First-principles data

InGaZnO4 in a low-density amorphous state at 5.24 g/cm³, Zn atom (bonded to 4 O at 1.93 to 2.04 Å), non-defective cell, melt-quench realization 2
functional: r2SCAN with semicore states
remark: such values missed their lab check; a learned potential made the glass
QCC C_Q for Zn-67: 17.9 MHz